Computed values

We ran LAK on r²SCAN geometries on an O atom (bonded to 1 Ga and 2 Zn; 2.95 Å from the defect) at an O vacancy (charge 0; the missing O was bonded to 1 Ga and 3 Zn; nearest metals Ga at 1.6 Å, Zn at 1.7 Å, Zn at 2.6 Å, Zn at 2.8 Å and Ga at 3.2 Å) in amorphous GaZnO_x (Ga/Zn = 1/5) (remark: such values missed their lab check; a learned potential made the glass) and found that its ¹⁷O C_Q is 4.15 MHz. When an O atom (bonded to 3 In at 2.08 to 2.14 Å) in amorphous InZnO_x (In/Zn = 2/1) (sample 7, generated by quenching, no defect introduced) is calculated with r²SCAN with semicore states (remark: such values missed their lab check; a learned potential made the glass), the ¹⁷O C_Q is 4.82 MHz. When an O atom (bonded to 1 In and 2 Ga; 3.69 Å from the defect) at interstitial H (charge -1; as a hydroxyl; nearest metals In at 2.6 Å, In at 2.8 Å, In at 2.8 Å, In at 2.8 Å and Ga at 2.8 Å) in amorphous InGaO_x (In/Ga = 2/1) is calculated with HSE06 on r²SCAN geometries (remark: such values missed their lab check; a learned potential made the glass; metals trap two of the electrons, and in HSE06 such forms are almost never as stable as charge +1; includes a lasting rearrangement of the glass), the ¹⁷O C_Q is 6.07 MHz. When an O atom (bonded to 4 In at 2.10 to 2.28 Å) in amorphous In-Ga-Zn oxide (In:Ga:Zn = 10:1:1) (defect-free, quenched sample 6) is calculated with LAK on r²SCAN geometries (remark: such values missed their lab check; a learned potential made the glass), the ¹⁷O C_Q is -1.55 MHz. When an O atom (bonded to 4 In; 2.99 Å from the defect) at an O vacancy holding two H (charge 0; as two H on metals; the missing O was bonded to 3 In; nearest metals In at 2.0 Å, In at 2.3 Å, In at 2.5 Å, Zn at 2.9 Å and In at 3.4 Å) in amorphous InZnO_x (In/Zn = 5/1) is calculated with LAK on r²SCAN geometries (remark: such values missed their lab check; a learned potential made the glass), the ¹⁷O C_Q is 1.70 MHz. We ran LAK on r²SCAN geometries on an O atom (bonded to 2 In and 2 Zn at 1.94 to 2.23 Å) in In-Ga-Zn oxide (amorphous, 2:1:1 metal atomic ratio) (sample 8, generated by quenching, no defect introduced) (remark: such values missed their lab check; a learned potential made the glass) and found that its ¹⁷O C_Q is 2.11 MHz. We ran r2SCAN meta-GGA on an O atom (bonded to 1 In, 1 Ga and 1 Zn; 2.83 Å from the defect) at an O vacancy with one H 2.2 Å away (charge -1; as H on metal; the missing O was bonded to 2 Ga and 1 Zn; the metals nearest to the vacant site are Ga at 1.6 Å, Ga at 1.6 Å, Zn at 2.1 Å, Ga at 3.2 Å and Zn at 3.4 Å) in a-InGaZnO4 (cooling rate 3 K/ps) (remark: such values missed their lab check; a learned potential made the glass; metals trap two of the electrons, and in HSE06 such forms are almost never as stable as charge +1) and found that its ¹⁷O C_Q is -4.81 MHz and its EFG asymmetry parameter η is 0.84. We ran HSE06 on r²SCAN geometries on an O atom (bonded to 3 Ga; 2.85 Å from the defect) at an O vacancy with one H 3.5 Å away (charge -1; as H on metal; the missing O was bonded to 2 Ga and 1 Zn; the metals nearest to the vacant site are Ga at 1.3 Å, Ga at 1.8 Å, Zn at 2.1 Å, Ga at 3.2 Å and Ga at 3.5 Å) in amorphous Ga-Zn oxide (Ga:Zn = 2:1) (remark: such values missed their lab check; a learned potential made the glass; metals trap two of the electrons) and found that its ¹⁷O C_Q is 6.17 MHz. We ran HSE06 on r²SCAN geometries on an O atom (bonded to 3 Ga; 2.99 Å from the defect) at interstitial H (charge -1; as a hydroxyl; nearest metals Ga at 2.4 Å, Ga at 2.6 Å, Ga at 2.6 Å, Ga at 2.7 Å and Ga at 2.8 Å) in Ga2O3 (amorphous) (remark: such values missed their lab check; a learned potential made the glass; metals trap two of the electrons; includes a lasting rearrangement of the glass) and found that its ¹⁷O C_Q is 5.89 MHz. We ran LAK on r²SCAN geometries on an O atom (bonded to 2 In and 2 Zn at 1.92 to 2.21 Å) in In-Ga-Zn oxide (amorphous, 1:1:4 metal atomic ratio) (sample 6, generated by quenching, no defect introduced) (remark: such values missed their lab check; a learned potential made the glass) and found that its ¹⁷O C_Q is 1.93 MHz. We ran r2SCAN meta-GGA on an O atom (bonded to 2 In and 2 Zn; 2.86 Å from the defect) at interstitial H (charge +1; as a hydroxyl; nearest metals Zn at 2.3 Å, Zn at 2.4 Å, In at 2.5 Å, In at 2.7 Å and Zn at 2.9 Å) in amorphous InZnO_x (In/Zn = 1/5) (remark: such values missed their lab check; a learned potential made the glass) and found that its ¹⁷O C_Q is 4.50 MHz and its EFG asymmetry parameter η is 0.14. We ran r²SCAN with semicore states on an O atom (bonded to 1 In and 2 Ga at 1.84 to 2.09 Å) in In-Ga-Zn oxide (amorphous, 2:3:1 metal atomic ratio) (sample 8, generated by quenching, no defect introduced) (remark: such values missed their lab check; a learned potential made the glass) and found that its ¹⁷O C_Q is 5.32 MHz.